Calculated properties

At the PBEsol level, Al8AgTi2 (space group P4/mmm, No. 123) shows a bulk resistivity at room temperature of 30.6 micro-ohm cm.
According to PBEsol, trigonal barium silicide (at a pressure of 6 GPa) has a bulk resistivity at room temperature of 23.3 micro-ohm cm.
At the r²SCAN level, TaMoSi (space group P-62m) shows a bulk resistivity at room temperature of 58.0 micro-ohm cm.
At the PBEsol level, Mo3V5 (space group Cmmm, No. 65) shows a bulk resistivity at room temperature of 12.6 micro-ohm cm.
According to PBEsol, VNbSiGe (space group Pmm2) has a bulk resistivity at room temperature of 20.2 micro-ohm cm.
At the PBEsol level, AlCu2Rh (space group P4/mmm, No. 123) shows a bulk resistivity at room temperature of 9.7 micro-ohm cm.
According to PBEsol, NiCoY2B2N2 (space group P-4m2, No. 115) has a bulk resistivity at room temperature of 21.0 micro-ohm cm.
According to PBEsol, ReGe (space group P213, No. 198) has a bulk resistivity at room temperature of 78.1 micro-ohm cm.
According to PBEsol, Pt3Ca2Sb (space group R-3m, No. 166) has a bulk resistivity at room temperature of 12.8 micro-ohm cm.
According to r²SCAN, BaPdZn2 (space group R3m) has a bulk resistivity at room temperature of 30.7 micro-ohm cm.
At the PBEsol level, LaPdGaSn (space group R3m) (on the lattice of LaPdGaAl) shows a bulk resistivity at room temperature of 34.0 micro-ohm cm.
According to r²SCAN, InCuAuPd (space group Pmmm, No. 47) has a bulk resistivity at room temperature of 9.3 micro-ohm cm.
At the PBEsol level, InNi4Sc (space group F-43m, No. 216) shows a bulk resistivity at room temperature of 25.6 micro-ohm cm.
According to r²SCAN, Cu2CaSiAs (space group I4mm, No. 107) has a bulk resistivity at room temperature of 12.8 micro-ohm cm.
At the PBEsol level, VZr2N3 (space group Amm2, No. 38) shows a bulk resistivity at room temperature of 60.3 micro-ohm cm.
At the PBEsol level, MoWTaC3 (space group R3, No. 146) shows a bulk resistivity at room temperature of 18.7 micro-ohm cm.
According to PBEsol, W2NbCN2 (space group Amm2, No. 38) has a bulk resistivity at room temperature of 25.7 micro-ohm cm.
According to PBEsol, BaMg2AuZn (space group I4mm) has a bulk resistivity at room temperature of 22.0 micro-ohm cm.
According to PBEsol, B11 AuTi has a bulk resistivity at room temperature of 15.4 micro-ohm cm.
At the PBEsol level, W2CoPt (space group Pmm2) shows a bulk resistivity at room temperature of 11.8 micro-ohm cm.
At the r²SCAN level, ZnNiLaGe2 (space group I-4m2, No. 119) shows a bulk resistivity at room temperature of 26.7 micro-ohm cm.
According to PBEsol, AuSr2Ge (space group Amm2, No. 38) (fixed Sr2IrGe cell) has a bulk resistivity at room temperature of 46.7 micro-ohm cm.
At the PBEsol level, AlTiMg2 (space group P4/mmm, No. 123) shows a bulk resistivity at room temperature of 14.3 micro-ohm cm.
According to PBEsol, PtSrBaSi (space group R3m, No. 160) (fixed BaSrPtGe cell) has a bulk resistivity at room temperature of 59.4 micro-ohm cm.